We ran PBE+U on Cu3Eu4Ga8In8 (space group P4/mmm) and found that its net magnetic moment is 0.00 μB per atom.
We ran DFT-PBEsol on Ba3ZrRu2O9 (space group P63/mmc) (-3.6% biaxial strain in the (0001) plane, other dimensions held) and found that its density of states within about 0.4 eV of the Fermi level is 0.417 states/eV per atom and its mean in-plane stress, positive in tension is -14.48 GPa.
When a sheet of VWSe4 is calculated with r2SCAN+rVV10, the work function is 5.55 eV.
We ran r2SCAN+rVV10 on O12Re3W (space group Pmm2) (remark: doubtful: it includes the strain energy of another functional's geometry) and found that its formation energy is -1.71 eV per atom.
When IrRu (space group P-3m1) is calculated with MACE-MPA-0 (machine-learned potential), the formation energy is -0.01 eV per atom.
Measurements on Ga2MgO4 (Fd-3m) find a refractive index of 1.88 (spinel, single crystal, at 600 nm, ellipsometry). When spinel Ga2MgO4 (space group Fd-3m) is calculated with PBEsol+D3(BJ), the mean electronic relative permittivity is 3.711, the long-wavelength refractive index (mean over directions) is 1.926 and the birefringence (extraordinary less ordinary index) is 0.000.
When a freestanding sheet of Cl6CrV (uniaxial ΔL/L0 = -1% along the in-plane direction orthogonal to a shortest lattice vector) is calculated with DFT (r2SCAN), the net magnetic moment is 0.62 μB per atom.
When B6InN7 (space group Fmm2) is calculated with DFT (LDA), the mean electron effective mass is 0.50 electron masses.
When InO3Sc (space group R-3) is calculated with DFT-PBEsol, the density is 5.667 g/cm³, the mean distance to the nearest neighbour is 2.075 Å, the lattice constant a is 5.418 Å, the lattice constant c is 14.37 Å and the mean distance from the Sc site to its 6 nearest neighbours is 2.124 Å.
We ran DFT (LDA) on ordered In0.2Ga0.8N (space group R3m) (ε_biax = +1.5% in the (0001) plane) and found that its mean electron effective mass is 0.12 electron masses.
We ran DFT-PBE on NbO5Ta (space group Pmm2) (+2% (100) biaxial strain, out-of-plane dimension fixed) and found that its calculated band gap is 2.16 eV.
We ran MACE-MPA-0 (machine-learned potential) on ordered Ta0.375Nb0.625N (space group P3m1) (ε_biax = -2.4% in the (0001) plane) and found that its energy relative to the unstrained cell is 32.05 meV/atom and its mean in-plane stress, positive in tension is -20.30 GPa.